When W on Hf's site next to interstitial H in monoclinic HfO2 (P21/c) (charge 0, spin 1/2, about C1 symmetry, nucleus: Hf with 7 O at 2.06 to 2.25 Å, 3.5 Å from the atom with the most spin) is calculated with r²SCAN on HSE06 geometries (remark: hardly checked against measurements for such a metal; the isotropic part lacks core polarization), the ¹⁷⁷Hf isotropic hyperfine parameter a_iso is 8.80 MHz and the axial part (A∥ − A_iso)/2 of the ¹⁷⁷Hf hyperfine tensor is -0.25 MHz.
We ran r²SCAN+rVV10//rev-vdW-DF2 on the reaction Ni(iPr-amd)2(g) + AlI3(g) + 1/2 H2(g) → NiAl(s) + 2 CH3CH(CH3)NC(CH3)NC(CH3)CH3(g) + 3 HI(g) (iPr-amd: N,N'-diisopropylacetamidinate) (remark: this method missed its lab check, putting depositions too far uphill) and found that its reaction energy from total electronic energies is 2.55 eV, its reaction free energy at 200 °C with each gas at 1 bar is 0.14 eV, its reaction free energy at 300 °C with each gas at 1 bar is -0.29 eV and its reaction free energy at 400 °C with each gas at 1 bar is -0.70 eV.
We ran ωB97M-V/C-PCM//B3LYP-D4 with no outer waters and a literature proton hydration energy on the deprotonation of [Co(C3H4N2)2(H2O)4]²⁺ in water to give [Co(C3H4N2)2(OH)(H2O)3]⁺ and H⁺ (ligand, in any protonation state: pyrazole) (remark: the same calculation in ωB97M-V/SMD missed its lab check) and found that its acid dissociation exponent at 25 °C is 7.6.
We ran rev-vdW-DF2 on the reaction Cu(hfac)(vtms)* → Cu(hfac)* + vtms* on Al-terminated θ-CuAl2(001) precovered with 13.7 H per nm² (1.83 nm² cell, hfac: hexafluoroacetylacetonate, vtms: vinyltrimethylsilane, SiC5H12) (remark: this method missed its lab check on clean surfaces' barriers; the barrier may be far too high, as the path may not begin at the reactant's lowest pose; the saddle has no imaginary mode on a rigid slab; the surface itself rearranges; the layer rearranges into a higher form than its reference, and a lower one may exist; may include a further rebuilding of the surface; it binds differently on the clean surface; the clean surface's value is doubtful; further bonds break past the saddle) and found that its transition-state energy relative to that on the clean surface, both referenced to the gas phase is 0.99 eV.
When Si_Ga at the As core of the perfect 60° dislocation in AsGa (F-43m) (Burgers vector 1/2⟨110⟩, line along ⟨110⟩, glide plane (111), core structure: glide set, with a 5/7 ring and a single period, one defect per 16.0 Å of line) is calculated with HSE06 on r²SCAN geometries (remark: the same calculation in r2SCAN missed its lab check in Si; includes the potential of a charged line, which depends on the cell), the binding energy to the dislocation in charge state +1 (positive = attractive) is 0.55 eV.
When a Zn atom (bonded to 4 O; to 5 O without the defect; 2.26 Å from the defect) at an O vacancy (charge +2; the missing O was bonded to 1 Ga and 3 Zn; nearest metals Ga at 1.8 Å, Zn at 2.2 Å, Zn at 2.3 Å, Zn at 2.3 Å and Zn at 3.1 Å) in gallium zinc oxide (amorphous, 1 Ga per 2 Zn) is calculated with LAK on r²SCAN geometries (remark: such values missed their lab check; a learned potential made the glass), the C_Q (e²qQ/h) of ⁶⁷Zn is 33.6 MHz.
When a Zn atom (neighbours O at 1.95, 2.00 and 2.00 Å; H at 1.68 Å; nearest metal In at 3.03 Å; 1.68 Å from the defect) at an O vacancy holding two H (charge 0; as two H on metals; the missing O was bonded to 2 In and 2 Zn; nearest metals Zn at 1.8 Å, In at 2.2 Å, In at 2.4 Å, Zn at 2.6 Å and Ga at 3.3 Å) in amorphous oxide with a metal composition of In:Ga:Zn = 1:1:2 is calculated with HSE06 on r²SCAN geometries (remark: such values missed their lab check; a learned potential made the glass), the C_Q (e²qQ/h) of ⁶⁷Zn is 20.6 MHz and the asymmetry parameter η of the electric field gradient tensor is 0.59.
We ran r²SCAN+rVV10 on the reaction Si2H6(g) → SiH3* + SiH3* (dissociative adsorption; SiH3 goes to the Ge atom and SiH3 to the B atom) at the two atoms of one dimer (bare Ge and bare B) on Ge(001)-(2×1) with all other surface sites capped by H (2.56 nm² cell) (remark: its electronic state is in doubt) and found that its d_Si-Ge (new bond, final state) is 2.38 Å and its d_Si-B (new bond, final state) is 2.00 Å.
We ran HSE06 on interstitial O near the interface of amorphous Al2O3 on amorphous SiO2 (2.6 Å into the amorphous Al2O3 from interface 1, bonded to 1 Al + 1 Si at charge +1, bonded to 1 Al + 1 Si at charge -2) (remark: one site in one model; the defect moves or rebonds away from this site; its depth differs with its charge) and found that its net spin polarization N↑ − N↓ in charge state -2 is 0.00 Bohr magnetons, its nearest-neighbor distance of the O atom, to Si, charge state -2 is 1.588 Å and its IAO charge of the O atom, charge state -2 is -0.93 e.
We ran HSE06 on r²SCAN geometries on an H atom (of a hydroxyl; nearest O at 1.006 and 1.57 Å; its O has In at 2.09 Å (which has 7 O), In at 2.19 Å (6 O), In at 2.36 Å (6 O)) at interstitial H (charge +1; as a hydroxyl; nearest metals In at 2.3 Å, In at 2.5 Å, In at 2.8 Å, In at 2.8 Å and In at 2.8 Å) in indium gallium oxide (amorphous, 2 In per 1 Ga) (remark: such values missed their lab check, which had only other elements; a learned potential made the glass) and found that its C_Q (e²qQ/h) of ²H is 0.175 MHz and its asymmetry parameter η of the electric field gradient tensor is 0.05.
We ran transition-state theory with Eckart tunneling on PW6B95-D3(BJ)//ωB97X-D3(BJ) on the gas-phase ligand exchange Ru(MeCp)2 + AlCl3 → Ru(MeCp)Cl + Al(MeCp)Cl2 (remark: not checked against measurements; in ωB97M-V at 300 °C it's limited by the products' separation, so only an upper bound) and found that its log10 of the high-pressure-limit rate constant (cm³ molecule⁻¹ s⁻¹) at 100 °C is -39.4, its log10 of the high-pressure-limit rate constant (cm³ molecule⁻¹ s⁻¹) at 200 °C is -32.7, its log10 of the high-pressure-limit rate constant (cm³ molecule⁻¹ s⁻¹) at 300 °C is -28.2 and its log10 of the high-pressure-limit rate constant (cm³ molecule⁻¹ s⁻¹) at 400 °C is -25.2.
We ran r²SCAN on a free-standing 0.49 nm thick (100) film of PtAl2 (Fm-3m) (3 atomic layers, both faces Al-terminated, 300 K, current along [001]) (remark: not checked against measurements) and found that its conductance per unit width in the ballistic limit is 4.63 G₀/nm, its Sharvin conductance per unit area is 0.730 ×10¹⁵ S/m², its conductance per unit cross section relative to bulk in the ballistic limit is 0.793 and its (σ/τ)/(σ/τ)_bulk at equal constant τ is 0.732.